With HSE06, we obtain for Y2Ni4AlGe3 [P-4m2] (-3% uniaxial strain along [100]) a density of states within about 0.2 eV of the Fermi level of 0.444 states/eV per atom, an energy relative to the unstrained cell of 3.572 meV/atom and a uniaxial stress, positive in tension of -3.105 GPa.
Calculations on Ti3Mo2Al [P4/mmm] (at 8 GPa) with HSE06 yield a density of states within about 0.2 eV of the Fermi level of 0.658 states/eV per atom.
With PBEsol, we obtain for Sc4PdAg2Ga [R-3m] a density of states within about 0.2 eV of the Fermi level of 0.819 states/eV per atom, a shear modulus (Hill average) of 36.06 GPa, a Young's modulus (Hill average) of 96.38 GPa, an elastic constant C11 of 154.9 GPa, an elastic constant C12 of 77.21 GPa and an elastic constant C13 of 62.31 GPa.
Calculations on UReB3 [P63/mmc] (+2.4% uniaxial strain along [11-20]) with r2SCAN+SOC yield a density of states within about 0.2 eV of the Fermi level of 0.848 states/eV per atom, an energy relative to the unstrained cell of 10.41 meV/atom and a uniaxial stress, positive in tension of 11.82 GPa.
With r2SCAN, we obtain for PtPd3P [C2/m] a density of states within about 0.2 eV of the Fermi level of 0.405 states/eV per atom.
Calculations on PdNi2InSb [P3m1] (+3% biaxial strain in the (0001) plane) with PBEsol yield a density of states within about 0.2 eV of the Fermi level of 0.550 states/eV per atom, an energy relative to the unstrained cell of 25.54 meV/atom and a mean in-plane stress, positive in tension of 8.033 GPa.
With r2SCAN, we obtain for V2CO [P63/mmc] (+2.4% shear strain between [0001] and [1-100]) a density of states within about 0.2 eV of the Fermi level of 0.553 states/eV per atom, an energy relative to the unstrained cell of 1.623 meV/atom and a shear stress of 2.344 GPa.
Calculations on Ta5Ag3 [Cmm2] with vdW-DF2 yield a density of states within about 0.2 eV of the Fermi level of 0.883 states/eV per atom.
Calculations on Sc2AuAl3 [P3m1] (on the lattice of Sc2AuGa3) with r2SCAN yield a density of states within about 0.2 eV of the Fermi level of 0.357 states/eV per atom.
With LDA, we obtain for Pt2TaTe6 [C2/m] (on the lattice of Zr2TaTe6) a density of states within about 0.2 eV of the Fermi level of 0.592 states/eV per atom.
With PBEsol, we obtain for Sr2Pd3ZnGa4 [P-4m2] (on the lattice of Sr2Au3ZnGa4) a density of states within about 0.2 eV of the Fermi level of 0.549 states/eV per atom, a shear modulus (Hill average) of 17.78 GPa, a Young's modulus (Hill average) of 48.75 GPa, an elastic constant C11 of 97.21 GPa, an elastic constant C12 of 32.05 GPa and an elastic constant C13 of 56.00 GPa.
With PBEsol, we obtain for Mn2HgGa [P4/mmm] a density of states within about 0.2 eV of the Fermi level of 0.630 states/eV per atom, a mean Fermi velocity of 3.592 10⁵ m/s, a spin polarisation near the Fermi level of -28.32 % and a largest spin moment on one atom of 2.831 μB.
With HSE06, we obtain for SrRuO3 [P63mc] (at 15 GPa) a density of states within about 0.2 eV of the Fermi level of 0.479 states/eV per atom.
With r2SCAN+rVV10, we obtain for SnSeHBr [R3m] a density of states within about 0.2 eV of the Fermi level of 0.431 states/eV per atom and a mean Fermi velocity of 3.046 10⁵ m/s.
With r2SCAN, we obtain for V3CAs [Cmcm] a density of states within about 0.2 eV of the Fermi level of 0.738 states/eV per atom, a shear modulus (Hill average) of 85.43 GPa, a Young's modulus (Hill average) of 224.6 GPa, a Poisson's ratio (Hill average) of 0.314, a longitudinal speed of sound in a polycrystal of 6.889 km/s and a transverse speed of sound in a polycrystal of 3.586 km/s.
Calculations on RuNiCu3Al5 [P4mm] with HSE06 yield a density of states within about 0.2 eV of the Fermi level of 0.156 states/eV per atom.